DFT results

According to rev-vdW-DF2//r2SCAN+rVV10, the reaction Ta(NtBu)(NMe2)3 → C10H26N4Ta* + H* (by C-H scission; Ta(NtBu)(NMe2)3 = (tert-butylimido)tris(dimethylamido)tantalum) on clean Cu(111) (1.48 nm² cell) (remark: not checked against measurements) has an adsorbed-product state energy with respect to the isolated reactants (with annealing of the surface) of -0.84 eV.